Calculated properties

formula & space group & theory & result \\
\hline
AuCaSrAsO$_6$ & Cm, No. 8 & HSE06 & mean distance from Sr to its 8 nearest neighbours 2.604 Å; mean distance from Ca to its 8 nearest neighbours 2.560 Å \\
ordered Ba$_{1.5}$Sr$_{0.5}$SnO$_4$ & Cm, No. 8 & PBEsol & mean distance from Sr to its 8 nearest neighbours 2.754 Å; mean distance from Ba to its 8 nearest neighbours 2.821 Å \\
ordered Sr$_{0.25}$Ca$_{0.75}$Au$_2$Al & Imm2, No. 44 & r²SCAN & mean distance from Sr to its 8 nearest neighbours 3.244 Å \\